Calculations on dissociative ionization of gaseous FeCl2(CO)3 into FeCl(CO)3 + Cl⁺ + 2 e⁻ by electron impact with B2GP-PLYP-D3(BJ)//ωB97X-D3(BJ) (remark: not checked against measurements; a ground state's spin is unsure) yield a thermodynamic threshold (T = 0 K) of 15.01 eV.
With r2SCAN-D4//ωB97X-D3(BJ), we obtain for the gas-phase ion-pair formation e⁻ + AlH2I → AlHI⁺ + H⁻ + e⁻ (remark: not checked against measurements) a thermodynamic threshold (T = 0 K) of 9.90 eV.